Calculated properties

1. FeSb3 (Im-3): DFT-r2SCAN mean Bader basin volume (Fe) 13.7 Å³, mean Bader basin volume (Sb) 27.7 Å³
2. monoclinic C₁₀H₆ClNO₂ (P2₁/c): r2SCAN+rVV10 field gradient Vzz (N) 11.5 ×10²¹ V/m², field gradient's asymmetry (N) 0.82, quadrupole coupling size (N) 5.69 MHz, highest NQR line (N) 5.43 MHz, field gradient Vzz (Cl) 34.7 ×10²¹ V/m², field gradient's asymmetry (Cl) 0.12
3. monoclinic CeTl₂LiBr₆ (P2₁/c): r2SCAN+U electrons per atom (filled shells, Br 4p) 5.4, band centre from the valence band top (filled shells, Br 4p) -2.30 eV
4. orthorhombic C₁₃H₁₄Cl₂CoN₂ (Imm2): r2SCAN+rVV10 quadrupole coupling size (Co) 33.3 MHz, highest NQR line (Co) 7.04 MHz, field gradient Vzz (Cl) 8.53 ×10²¹ V/m², field gradient's asymmetry (Cl) 0.11, quadrupole coupling size (Cl) 16.9 MHz, highest NQR line (Cl) 8.44 MHz
5. rhombohedral PaHTeBr (R3m): r2SCAN+rVV10 mean Bader basin volume (Pa) 20.2 Å³, mean Bader basin volume (H) 6.9 Å³, mean Bader basin volume (Te) 39.3 Å³, mean Bader basin volume (Br) 33.1 Å³
6. monoclinic CmZr₂F₁₂ (C2/m): DFT-r2SCAN sizes of spin moments (with spin-orbit coupling, Cm) 5.52 μB, net spin moment (with spin-orbit coupling) 5.79 μB per formula unit
7. HfRh6Ga5 (Cmmm): DFT-r2SCAN absorption of a small sphere in water (400 to 700 nm) 12 μm²/μm³, absorption of a small sphere in water (700 to 1350 nm) 5.8 μm²/μm³
8. orthorhombic Ir₂ZrY₂ (Immm): DFT-r2SCAN interband ε2 (0.5 eV) 68, interband ε2 (0.75 eV) 51, interband ε2 (1 eV) 36, interband ε2 (1.25 eV) 29, interband ε2 (1.5 eV) 22, interband ε2 (2 eV) 20